Calculated properties

Sc₄FeIn₃ (P4/mmm)
functional: r2SCAN meta-GGA
elastic constant (C11): 101 GPa
elastic constant (C12): 62.4 GPa
elastic constant (C13): 62.2 GPa
elastic constant (C33): 93.1 GPa
elastic constant (C44): 47.9 GPa
elastic constant (C66): 52.5 GPa